When the (100) surface of orthorhombic ordered CdS0.2Se0.8 (No. 71) (3.9-Å-thick slab) is calculated with LDA, the electron affinity χ is 4.29 eV. We ran PBEsol on beta-zinc tetraborate and found that its computed maximum gap around the Fermi energy is 5.543 eV and its computed ε(lowest unoccupied) − ε(highest occupied) is 5.543 eV.